| Crystal | Case | Theory | Eckart tunneling factor at the highest transition state (100 °C) | Eckart tunneling factor at the highest transition state (200 °C) | Eckart tunneling factor at the highest transition state (300 °C) | Eckart tunneling factor at the highest transition state (400 °C) |
|---|---|---|---|---|---|---|
| gas-phase protolysis MoH2(EtCp)2 + HI → MoH2(EtCp)I + EtCpH | EtCpH: 1-ethylcyclopentadiene | ωB97M-V//ωB97X-D3(BJ) | 1 | 1 | 1 | 1 |
| gas-phase proton-transfer reaction TiF4 + HBr → TiBrF3 + HF | - | ωB97M-V//ωB97X-D3(BJ) | 1.3 | 1.2 | 1.1 | 1.1 |
| gas-phase reaction WCl5 + SiH3OH → W(OSiH3)Cl4 + HCl | second reactant: a molecular model of a lone silanol, in its smallest model; surface modeled: silica | ωB97M-V//ωB97X-D3(BJ) | 1 | 1 | 1 | 1 |
| gas-phase abstraction Rh(EtCp)(cod) + CH3 → Rh(cyclo[C(CH2CH2)CHCHCHCH])(cod) + CH4 | cod: 1,5-cyclooctadiene | ωB97M-V//ωB97X-D3(BJ) | 15 | 4.6 | 2.7 | 2.1 |
| gas-phase Cu(acac)2 + Cl -> Cu(CH3C(O)CHC(CH2)O)(acac) + HCl | acac: acetylacetonate | ωB97M-V//ωB97X-D3(BJ) | 1 | 1 | 1 | 1 |
| AlH(CH3)2 + HN(CH3)2 → Al(N(CH3)2)(CH3)2 + H2 (protonolysis, gas phase) | - | ωB97M-V//ωB97X-D3(BJ) | 1 | 1 | 1 | 1 |
| gas-phase abstraction MoH2(EtCp)2 + H → MoH2(cyclo[C(CHCH3)CHCHCHCH])(EtCp) + H2 | - | ωB97M-V//ωB97X-D3(BJ) | 3.7 | 2.2 | 1.7 | 1.5 |
| the gas-phase silylation Ru(CH2CHCH2)2(cod) + SiH4 → Ru(CH2CHCH2)(SiH3)(cod) + CH3CHCH2 | cod: 1,5-cyclooctadiene | ωB97M-V//ωB97X-D3(BJ) | 1.2 | 1.1 | 1.1 | 1.1 |
| the gas-phase ligand exchange SiHI2CH2CH3 + Zn(C2H5)2 → SiI2(CH2CH3)2 + ZnH(C2H5) | - | ωB97M-V//ωB97X-D3(BJ) | 1 | 1 | 1 | 1 |
| gas-phase proton-transfer reaction WCl2I3 + HI → WClI4 + HCl | - | ωB97M-V//ωB97X-D3(BJ) | 1.3 | 1.2 | 1.1 | 1.1 |
| gas-phase proton-transfer reaction AlH(CH3)F + HF → AlHF2 + CH4 | - | ωB97M-V//ωB97X-D3(BJ) | 1 | 1 | 1 | 1 |
| exchange reaction NiCl2(g) + GeH4(g) → NiHCl(g) + GeH3Cl(g) | - | ωB97M-V//ωB97X-D3(BJ) | 1 | 1 | 1 | 1 |
| the gas-phase protolysis Ti(CH3O)F3 + CH3OH → Ti(CH3O)2F2 + HF | - | ωB97M-V//ωB97X-D3(BJ) | 1 | 1 | 1 | 1 |